r²SCAN ΔSCF run on C (Fd-3m), B on C's site next to Be on C's site, charge -1, atom: B with 3 C at 1.53 Å and 1 Be at 2.02 Å, part of the defect (remark: such values missed their lab check, which had only other elements; one k-point can split like atoms by about 0.3 eV) finished: initial-state B 1s binding-energy shift with respect to the B_C defect with charge -1 = 2.06 eV